Simulation summary

Task: estimate the r²SCAN on HSE06 geometries result for a Ga substitutional (Ga_C) in diamond (carbon) (charge +1, spin 1, about C3v symmetry, nucleus: C with 4 C at 1.51 to 1.56 Å, 1.51 Å from the atom with the most spin, mean of 6 alike) (remark: probably depends on the cell's size; in a test radical the isotropic part was over 25% off the all-electron value).
Answer: A_iso(¹³C) -2.10 MHz and b(¹³C) (where A∥ = a + 2b) 1.60 MHz

Q: What does r²SCAN on HSE06 geometries give for an Y–Si defect pair (Y_Ge–Si_Ge) in α-quartz germanium dioxide (charge 0, spin 1/2, about C1 symmetry, nucleus: O with 1 Ge at 1.80 Å and 1 Y at 2.48 Å, with the most spin) (remark: a lower, rearranged state exists)?
A: The quadrupolar coupling constant χ of oxygen-17 is -12.9 MHz and the Voronoi spin population of the atom is 0.858 electrons.

Q: What does HSE06 ΔSCF on r²SCAN geometries give for a Ga atom (with a share of the trapped electrons; neighbours O at 1.91, 1.92 and 1.95 Å; nearest metal In at 2.66 Å; 1.57 Å from the defect) at an O vacancy holding one H (charge -1; as H on metal; the missing O was bonded to 1 In and 2 Ga; nearest metals Ga at 1.6 Å, In at 1.7 Å, Ga at 2.2 Å, Ga at 3.3 Å and In at 3.4 Å) in amorphous indium gallium oxide with an atomic In:Ga ratio of 1:5 (remark: not checked against measurements; a learned potential made the glass; metals trap two of the electrons, and in HSE06 such forms are almost never as stable as charge +1; includes a lasting rearrangement of the glass; without the cell's charged background, about 0.2 eV higher per unit of positive charge)?
A: The Ga 2p XPS binding energy shift vs. the mean over Ga atoms in the defect-free film is -0.47 eV.

Q: What does r²SCAN+rVV10//rev-vdW-DF2 give for the elementary step Ti(CH₃)Cl₃* → TiCl₃* + CH₃* on the Si-terminated C54-TiSi₂(111) slab bearing 3.7 N(CH₃)₂ species per nm² (lateral cell area: 1.36 nm²) (remark: the same calculation in rev-vdW-DF2 missed its lab check on clean surfaces' barriers; the barrier may be far too high, as the path may not begin at the reactant's lowest pose)?
A: The activation energy from the adsorbed reactant is 0.60 eV.

Task: estimate the r²SCAN result for the In interstitial (Inᵢ) in theta-alumina (in the most stable geometry along its diffusion pathway) (remark: a rival form or path lies close; not checked against measurements).
Answer: lowest principal value of the elastic dipole tensor for q = +1, EF = E_VBM (positive = expansive) 29.0 eV, intermediate principal component of the defect elastic dipole in charge state +1, Fermi energy at the valence-band maximum, positive for a defect that expands the host 29.1 eV and most positive principal value of the elastic dipole tensor for charge state +1, Fermi level pinned at the VBM (positive for an expansive defect) 51.4 eV

Q: What does r²SCAN+rVV10 give for the band of the rock of CH3 bonded to C (mixed with the skeletal bend at Mo bonded to three N and Si; skeletal bend at C bonded to three C and N; the 4th highest in wavenumber of 5 such; one mode per cell) at the reacting site after the step Si-H* + Mo(NtBu)2(NMe2)2 → Si-Mo(NtBu)2(NMe2)* + HNMe2 on H–Si(100)(2×1) with one Si–H bond per dimer atom (A_cell = 1.2 nm²) (remark: the product may have lower forms)?
A: The harmonic frequency ω is 543 cm^-1 and the harmonic frequency with H replaced by D is 482 cm^-1.

Q: What does r²SCAN+rVV10 give for the reaction O-AlCl2* + H2O2 → O-AlCl(OOH)* + HCl (co-reactant's ligand exchange; following O-H* + AlCl3 → O-AlCl2* + HCl; the grafted Al is bonded to one O and one OH of the surface) on (101)-oriented alpha-cristobalite SiO₂ with a silanol number of 4.9 OH/nm2 (all single silanols) (lateral cell size 1.63 nm²) (remark: not checked against measurements)?
A: The energy change on reactant adsorption (adsorbed minus separated) is -1.01 eV, the E(separated products) − E(separated reactants) is 0.22 eV, the pre-desorption reaction energy E_rxn (vs. separated reactants) is -0.25 eV and the energy cost of releasing the product molecule from the surface into the gas phase is 0.46 eV.

Task: estimate the rev-vdW-DF2//r²SCAN+rVV10 result for the reaction 1/2 O2(g) → O(surface) on initially clean Ag(100) after adsorption of 3.0 O atoms per nm² (A = 1.33 nm² per surface cell) (remark: r2SCAN+rVV10 missed its lab check).
Answer: integral reaction energy at this coverage, averaged from zero coverage -0.82 eV and mean reaction energy between 0.8 nm⁻² and this coverage -0.83 eV

Q: What does rev-vdW-DF2 give for an ordered monolayer of the carboxylic acid C12H25NO2 (R-COOH → RCOO* + ½ H2, R = 11-aminoundecyl) on bare (100)-oriented copper surface (molecules packed at 5.26 per nm², 2 to a cell) (remark: this kind of calculation missed its lab check)?
A: The film thickness from the topmost atom of the uncoated substrate to the topmost atom of the monolayer, ignoring hydrogen is 15.6 angstrom.

Q: What does harmonic transition-state theory on RPBE//rev-vdW-DF2 give for the reaction AlCl2* + CuCl* → AlCl3* + Cu* on Al/Cu-terminated θ-CuAl2(101) (remark: only an estimate, as no saddle converged)?
A: The lg(kf/s⁻¹) at 200 °C, site-normalised, unit coverages is 6.8, the lg(kf/s⁻¹) at 300 °C, site-normalised, unit coverages is 7.8, the lg(kf/s⁻¹) at 400 °C, site-normalised, unit coverages is 8.5 and the log10 of the backward rate constant in site⁻¹ s⁻¹ at 300 °C and unit coverages is 6.3.

Q: What does HSE06 on r²SCAN geometries give for an O atom (bonded to 4 In at 2.09 to 2.39 Å) (the lower in coupling of 2 such) in amorphous In-Zn oxide (In:Zn = 5:1) (defect-free, quenched sample 3) (remark: such values missed their lab check; a learned potential made the glass)?
A: The ¹⁷O NMR quadrupolar coupling parameter C_Q is -2.16 MHz.

Task: estimate the r²SCAN result for a Si–Si defect pair (Si_Hf–Si_Hf) in hafnium silicate in I4₁/amd, #141 (most stable geometry for each charge state) (remark: not checked against measurements).
Answer: lowest eigenvalue of the elastic dipole tensor in charge state 0 (positive for lattice expansion) -45.3 eV, middle principal value of the elastic dipole tensor Pij at q = 0 (positive = expands the crystal) -10.8 eV and maximum eigenvalue of the elastic dipole tensor Pij for q = 0 (positive = expansive) 4.5 eV

Task: estimate the dielectric-dependent r²SCAN hybrid on r²SCAN geometries result for substitutional Cu on the Si site at the C core of the vacancy Frank partial in silicon carbide in P6₃mc, #186 (polytype 4H, Burgers vector b = 1/4[0001], line sense ⟨11-20⟩, fault lying in (0001), best core structure located, defects 12.3 Å apart along the core) (remark: the same calculation in r2SCAN missed its lab check in Si; the clean core has a lower form, which was corrected for; the core shifts or is rebuilt, so it depends on the defects' spacing).
Answer: defect–dislocation interaction energy at defect charge q = -1, with attraction counted as positive 2.97 eV

Task: estimate the r²SCAN+rVV10 result for non-polar orthorhombic (Pbcn) Hf0.5Zr0.5O2 with Al on 6.25% of the cation sites and F on 3.12% of the anion sites (stress-free, one quasi-random Hf15Zr15Al2O62F2 cell).
Answer: unit-cell volume per cation site 35.90 Å³

Task: estimate the CCSD(T)//ωB97X-D3(BJ) result for the gas-phase dissociation La(NMe2)2(OH) → La(NMe2)2 + OH (remark: not checked against measurements).
Answer: bond dissociation energy at 0 K 5.15 eV

Q: What does HSE06 give for a vacancy–Al defect pair (V_O–Al_Zr) in monoclinic zirconia (charge +2, spin 1/2, on the O site with 3 Zr at a mean 2.09 Å, about C1 symmetry, nucleus: Zr with 6 O at 2.02 to 2.22 Å, 2.15 Å from the atom with the most spin)?
A: The ⁹¹Zr quadrupole coupling constant CQ is -68.0 MHz, the nuclear quadrupole coupling asymmetry η is 0.32, the Voronoi spin population of the atom is -0.015 electrons, the PAW-sphere s spin population of the atom is -0.003 electrons, the l = 1 component of the spin population in the atom's PAW sphere is -0.001 electrons and the d contribution to the site's PAW-sphere spin magnetisation is -0.011 electrons.

Q: What does harmonic transition-state theory on optB88-vdW//rev-vdW-DF2 give for the surface reaction CH₃CH₂OH_ads → CH₃CHOH_ads + H_ads on Ru(0001) with 11.8 × 10¹⁴ cm⁻² of preadsorbed F (lateral cell area: 1.02 nm²) (remark: the same calculation in rev-vdW-DF2 missed its lab check on clean surfaces' barriers; any barrier to entering the layer is left out)?
A: The log₁₀ of the reaction probability per gas-surface collision at 300 °C, without blocking by the layer is -7.0.

Task: estimate the r²SCAN molecular dynamics result for one impact of a neutral 50 eV Ar atom on clean (110)-oriented tungsten surface (incident angle 55° (0° = normal), undeflected path 1.28 Å from one W and 1.59 Å from a second, both in the top layer, sample at 0 K, depths referenced to the topmost host atom, negative outward) (remark: one trajectory, not a mean).
Answer: depth z of the projectile 102.4 fs into the simulation -4.34 angstrom

Task: estimate the rev-vdW-DF2 result for Ti(CH3)Cp adsorbed on Si/Ti-terminated Ti5Si3(0001) (remark: the program warned about an electronic state).
Answer: shortest interfacial Ti–Si bond, adsorbate Ti to surface Si 2.46 angstrom, shortest bond from adsorbate Ti to surface Ti 2.70 angstrom, shortest interfacial C–Ti bond, adsorbate C to surface Ti 2.23 angstrom, longest intra-adsorbate Ti-C bond length 2.46 angstrom and maximum C-C bond length within the adsorbate 1.54 angstrom

Task: estimate the rev-vdW-DF2//r²SCAN+rVV10 result for the etch step *Ga + *AsH + HF(g) + H2O(g) → *Ga-F + *AsH-H + H2O(g) (HF splitting its H-F bond over Ga and AsH, with H2O as the proton's relay) on GaAs(100)-(2×2) surface whose top layer is As dimers, each with one H (A = 1.28 nm² per surface cell) (remark: not checked against measurements).
Answer: pre-reaction coadsorption energy of both molecules, negative when bound -0.83 eV, E_rxn, isolated reactants to isolated products -0.27 eV, energy of the adsorbed product state with respect to the separated reactants -0.33 eV and reaction energy of the product desorption step 0.06 eV

Task: estimate the r²SCAN+rVV10 result for a parallel bilayer of CdI2-type ZnCl2 in AbC AbC stacking (sites lettered from the bottom, anions in capitals) (remark: rough, as the fitted sliding curve is poor).
Answer: interlayer shear frequency ωS in the rigid-layer model 17.4 cm^-1

Q: What does TASK give for aluminum on the gallium site near the interface of a-HfO₂ on a-InGaZnO₄ (2.9 Å deep in a-InGaZnO₄, measured from interface 1) (remark: one site in one model; the glass itself may hold the carrier; involves a charge at which the stack's own anions bond to each other; the same calculation in HSE06 missed its lab check)?
A: The E(+2/0) − EV, with EV of amorphous InGaZnO₄ is 0.10 eV.

Task: estimate the HSE06 result for a near-interface As dangling bond back-bonded to one Al, one Ga and one In in Al₂O₃/As-terminated In₀.₅Ga₀.₅As(001) (1.1 Å into the In0.5Ga0.5As from interface 1, the upper As-terminated (001) face of In0.5Ga0.5As against Al2O3, total charge 0, reaction: among the atoms of As• + NH3, a step that breaks As-As and N-H and forms As-H and As-N) (remark: one path at one site in one model; a more direct path may be much lower; an end point may not be fully relaxed; not checked against measurements).
Answer: energy barrier from the initial state to the transition state 1.24 eV and backward barrier 0.51 eV

Task: estimate the rev-vdW-DF2//r²SCAN+rVV10 result for the etch reaction 1/2 Y2O3(s) + 3 Hacnac(g) → Y(acnac)3(g) + 1.5 H2O(g) (acnac = 4-iminopent-2-en-2-olate) of Y₂O₃ bulk phase in Ia-3 (remark: only r2SCAN+rVV10 has a lab check's verdict).
Answer: total reaction energy per atom removed 0.78 eV

Q: What does optB88-vdW//rev-vdW-DF2 give for Ni(CH2CHCH2)2 adsorbed on Ni-terminated δ-Ni2Si(100) (axes b < a < c) precovered with 6.7 CH3 per nm² (1.05 nm² cell) (remark: a rough estimate, and no saddle; the path's top lies elsewhere)?
A: The energy cost of forcing the molecule through the layer, with respect to the gas is 0.91 eV.

Q: What does HSE06 give for the (V_O + H) complex near the interface of a HfO₂/SiO₂ stack on a Si(001) substrate (a-SiO₂, 0.1 Å from interface 1 = upper Si(001) surface in contact with SiO₂) (remark: one site in one model; this method missed its lab check)?
A: The isotropic Si-29 hyperfine coupling constant of the atom with the largest spin density, charge state 0 is -390.0 MHz.

Q: What does optB88-vdW on rev-vdW-DF2 geometries give for an ordered monolayer of the carboxylic acid C9H18O2 (R-COOH → RCOO* + ½ H2, R = octyl) on bare (111)-oriented nickel surface (molecules packed at 3.85 per nm², 1 to a cell) (remark: not checked against measurements; uncertain by about 0.2 μB)?
A: The spin moment change Δms of the FM slab on coating is 0.1 μB per molecule.

Task: estimate the r²SCAN on HSE06 geometries result for Cl on O's site next to Zn on Ga's site in β-Ga2O3 in C2/m (charge +1, spin 1/2, on the Ga site with 4 O at a mean 1.84 Å and the O site with 3 Ga at a mean 1.91 Å, about C1 symmetry, nucleus: Ga with 4 O at 1.81 to 1.89 Å, 3.26 Å from the atom with the most spin) (remark: the isotropic part lacks core polarization; in a test radical the isotropic part was over 25% off the all-electron value).
Answer: isotropic hf interaction constant a of ⁶⁹Ga -40.0 MHz and axial hyperfine coupling constant b of ⁶⁹Ga (with A∥ = a + 2b) -0.77 MHz

Q: What does HSE06 ΔSCF on r²SCAN geometries give for a Zn atom (neighbours O at 1.89, 1.94, 1.96 and 2.34 Å; nearest metal Ga at 2.89 Å) in non-crystalline In–Ga–Zn oxide with [In]:[Ga]:[Zn] = 2:3:1 (defect-free, melt-quenched sample 3) (remark: not checked against measurements; a learned potential made the glass)?
A: The Zn 2p XPS binding energy shift vs. the mean over Zn atoms in the defect-free film is -0.20 eV.

Task: estimate the detailed balance with unit sticking on optB88-vdW//rev-vdW-DF2 result for CH₃CHNCH₃ adsorbed on the NiSi (010) facet terminated by nickel and silicon (b axis shortest, c axis longest) (remark: the same calculation in rev-vdW-DF2 missed its lab check on binding energies).
Answer: log₁₀ of the desorption rate coefficient in s⁻¹ at 200 °C -4.3, log₁₀ of the desorption rate coefficient in s⁻¹ at 300 °C -0.4 and log₁₀ of the desorption rate coefficient in s⁻¹ at 400 °C 2.4

Q: What does PBEsol on r²SCAN geometries give for Pt diffusing by the vacancy mechanism in tantalum nitride in P6̄m2, #187 (substitutional on the N site, paired with V_N) (remark: not checked against measurements; an upper bound; activation energies built on it missed their lab check)?
A: The migration energy in the (001) plane is 4.09 eV, the Em (3D), upper bound is 4.45 eV and the highest saddle-point energy for solute jumps, relative to the most stable solute–vacancy pair is 1.29 eV.

Q: What does r²SCAN+rVV10 give for (0001)-oriented wurtzite Al₀.₆₇Sc₀.₃₃N between short-circuited rhodium-terminated RhAl(001) electrodes (8 cation planes thick, ordered alloy with zigzag chains of the rarer cation, CsCl-type RhAl strained to fit the film, abrupt single-domain model, polarized from bottom to top, with one N moved from the film's outermost layer into the electrode at the bottom interface, one per 83 Å², neutral cell, planes counted from the interface that the polarization points away from) (remark: not checked against measurements; the electrode is strained by up to 5.3%)?
A: The average Bader charge of the cations in cation plane 1 is 2.15 e, the average Bader charge of the cations in cation plane 2 is 2.23 e, the average Bader charge of the cations in cation plane 3 is 2.23 e, the average Bader charge of the cations in cation plane 4 is 2.22 e, the average Bader charge of the cations in cation plane 5 is 2.23 e and the average Bader charge of the cations in cation plane 6 is 2.22 e.